Calculated properties

monoclinic Zr6N5 [#12] / PET-MAD-S 1.6 (machine-learned potential) / polycrystalline shear modulus in the Voigt-Reuss-Hill approximation 129.7 GPa / E_Hill 321.4 GPa / ν_H 0.239 / aggregate compressional wave velocity V_P 7.335 km s⁻¹ / v_t (polycrystal) 4.297 km s⁻¹ / θ_D^el 599.2 K
monoclinic Sc3HfTiN4 [#12] / MACE-MPA-0 (machine-learned potential) / polycrystalline shear modulus in the Voigt-Reuss-Hill approximation 78.13 GPa / E_Hill 201.6 GPa / highest Γ-point phonon frequency of the simulation cell 583.8 cm⁻¹ / mixing energy relative to Sc3Hf2N4 and Sc3Ti2N4 in the R-3m structure 3.885 meV/atom / ν_H 0.290 / aggregate compressional wave velocity V_P 6.552 km s⁻¹
monoclinic V3Co7 [#12] / MEAM (force field) / polycrystalline shear modulus in the Voigt-Reuss-Hill approximation 59.57 GPa / E_Hill 161.2 GPa / ν_H 0.353 / aggregate compressional wave velocity V_P 5.613 km s⁻¹ / v_t (polycrystal) 2.675 km s⁻¹ / θ_D^el 399.4 K
Ta5W2CN6 [P3m1] / MACE-MPA-0 (machine-learned potential) / polycrystalline shear modulus in the Voigt-Reuss-Hill approximation 128.1 GPa / E_Hill 342.9 GPa / elastic modulus C11 551.2 GPa / elastic modulus C12 256.1 GPa / elastic modulus C13 230.9 GPa / elastic modulus C33 646.2 GPa
orthorhombic LaZrCu [#63] / PET-MAD-S 1.6 (machine-learned potential) / polycrystalline shear modulus in the Voigt-Reuss-Hill approximation 22.87 GPa / E_Hill 60.79 GPa / ν_H 0.329 / aggregate compressional wave velocity V_P 3.580 km s⁻¹ / v_t (polycrystal) 1.808 km s⁻¹ / θ_D^el 211.5 K
orthorhombic Sc6Ir5 [#71] / MACE-MPA-0 (machine-learned potential) / polycrystalline shear modulus in the Voigt-Reuss-Hill approximation 59.16 GPa / E_Hill 155.6 GPa / ν_H 0.315 / aggregate compressional wave velocity V_P 4.623 km s⁻¹ / v_t (polycrystal) 2.402 km s⁻¹ / θ_D^el 304.7 K
Zr2WCr3 [R-3m] / PET-OMat-S (machine-learned potential) / polycrystalline shear modulus in the Voigt-Reuss-Hill approximation 60.47 GPa / E_Hill 162.4 GPa / elastic modulus C11 249.4 GPa / elastic modulus C12 127.1 GPa / elastic modulus C13 130.5 GPa / elastic modulus C33 277.6 GPa
triclinic W2MoCrC3N [#1] / PET-OMat-S (machine-learned potential) / polycrystalline shear modulus in the Voigt-Reuss-Hill approximation 231.7 GPa / E_Hill 569.2 GPa / highest Γ-point phonon frequency of the simulation cell 713.0 cm⁻¹ / mixing energy relative to W2MoCrN4 and W2MoCrC4 in the P-62m structure -29.20 meV/atom / ν_H 0.228 / aggregate compressional wave velocity V_P 7.466 km s⁻¹